Q: What does HISS give for trigonal calcium lead sulfide CaPb2S3 in P-3m1, no. 164?
A: The stiffness matrix element C13 is 44.46 GPa, the stiffness matrix element C33 is 99.07 GPa, the stiffness matrix element C44 is 48.17 GPa, the ν_VRH is 0.255, the longitudinal wave velocity of the polycrystalline aggregate is 4.268 km/s and the polycrystalline shear wave velocity is 2.449 km/s.

Task: estimate the DFT-HSE06 result for monoclinic ordered In0.5Al0.5Te in Cm, no. 8.
Answer: Te-site bond length averaged over the 2 nearest neighbours 2.630 Å

Task: estimate the PET-OMat-S (machine-learned potential) result for rhombohedral Hg4Zn3Se2Te5 in R3m, no. 160.
Answer: stiffness matrix element C44 14.59 GPa, ν_VRH 0.317, longitudinal wave velocity of the polycrystalline aggregate 3.003 km/s, polycrystalline shear wave velocity 1.556 km/s and elastic Debye temperature θD 163.3 K

Q: What does DFT-r2SCAN give for hexagonal niobium ditelluride in P63/mmc, no. 194 (+2% (0001) biaxial strain)?
A: The average DOS within approximately ±0.4 eV of the Fermi level is 0.662 states/eV per atom.